rev-vdW-DF2 gives CH(ads) on Rh(211) (1.07 nm² cell) a Φ(θ = 7.5 nm⁻²) of 4.36 eV, a q_Bader per adsorbate (average, 7.5 nm⁻²) of -0.35 e, a Φ(θ = 9.4 nm⁻²) of 4.19 eV, a q_Bader per adsorbate (average, 9.4 nm⁻²) of -0.33 e, a Φ(θ = 11.2 nm⁻²) of 4.11 eV and a q_Bader per adsorbate (average, 11.2 nm⁻²) of -0.35 e. PBEsol gives Si-substituted anatase TiO2 (1 Si on Ti sites per 8 formula units) ((101) film at +2% biaxial strain, space group Cm, the ideal anatase cell's axes) (remark: the same calculation in r2SCAN+rVV10 missed its lab check; r2SCAN+rVV10 missed a lab check of how strain shifts anatase's soft mode) a soft-mode frequency ωs in the a direction of 283 1/cm, a b-axis soft-mode frequency of 97 1/cm, a wavenumber of the soft transverse optical phonon polarised along c of 227 1/cm, a fraction of the a-axis ionic permittivity due to the soft mode of 0.29, a soft-mode fraction of the ionic dielectric constant along b of 0.11 and a soft-mode share of the c-axis lattice permittivity of 0.12. r²SCAN+rVV10 gives the polar Pca2₁ phase of ZrO2 with 6.25 cat.% Gd and 6.25 cat.% Nb (stress-free, one quasi-random Zr28Gd2Nb2O64 cell) a density (ρ) of 6.197 g cm⁻³ and an effective frequency of the polar lattice vibrations of 297 1/cm. r²SCAN + T-matrix and Boltzmann transport predicts that vanadium incorporated on the Si sublattice in 4H-silicon carbide (P63mc, No. 186) (4H polytype, quasi-cubic (k) Si site, charge +1, no free-carrier scattering, 1e20 defects/cm³) (remark: this method missed its lab check on dopants that give free carriers; the defect's scattering is probably a little low) has a mean phonon scattering rate at 2 THz due solely to defect-induced IFC changes of 0.13 ns⁻¹, a mean phonon scattering rate at 3 THz due solely to defect-induced IFC changes of 0.63 ns⁻¹, a mean phonon scattering rate at 4 THz due solely to defect-induced IFC changes of 2.0 ns⁻¹, a mean phonon scattering rate at 6 THz due solely to defect-induced IFC changes of 9.6 ns⁻¹, a mean phonon scattering rate at 8 THz due solely to defect-induced IFC changes of 43 ns⁻¹ and a mean phonon scattering rate at 12 THz due solely to defect-induced IFC changes of 32 ns⁻¹.